1. BaVN2 in Cmce, no. 64: DFT-r2SCAN κ_ph anisotropy (most conductive over least conductive direction) at T = 300 K in r2SCAN 2.4, lowest directional κ_L at 300 K (r2SCAN) 1.87 W/(m·K), mean relative phonon linewidth at 300 K (r2SCAN) 2.0 %, largest principal value of the r2SCAN BTE lattice thermal conductivity tensor at 300 K 4.43 W/(m·K), r2SCAN BTE mean free path Λ_50 at 50% thermal conductivity accumulation at 300 K 9.2 nm, Tr(κ_L)/3 of the isotopically pure material at 300 K (BTE, r2SCAN functional) 3.44 W/(m·K)
2. Na2PdO3 in C2/m: DFT-r2SCAN κ_ph anisotropy (most conductive over least conductive direction) at T = 300 K in r2SCAN 2.2, lowest directional κ_L at 300 K (r2SCAN) 6.66 W/(m·K), average phonon linewidth-to-frequency ratio at 300 K from the Boltzmann transport equation with r2SCAN 1.1 %, largest principal value of the r2SCAN BTE lattice thermal conductivity tensor at 300 K 14.82 W/(m·K), r2SCAN BTE mean free path Λ_50 at 50% thermal conductivity accumulation at 300 K 33.3 nm, Tr(κ_L)/3 of the isotopically pure material at 300 K (BTE, r2SCAN functional) 11.47 W/(m·K)
3. LiCaN in Pnma: DFT-r2SCAN κ_ph anisotropy (most conductive over least conductive direction) at T = 300 K in r2SCAN 1.7, lowest directional κ_L at 300 K (r2SCAN) 6.90 W/(m·K), mean relative phonon linewidth at 300 K (r2SCAN) 2.0 %, largest principal value of the r2SCAN BTE lattice thermal conductivity tensor at 300 K 11.90 W/(m·K), r2SCAN BTE mean free path Λ_50 at 50% thermal conductivity accumulation at 300 K 24.3 nm, Tr(κ_L)/3 of the isotopically pure material at 300 K (BTE, r2SCAN functional) 9.17 W/(m·K)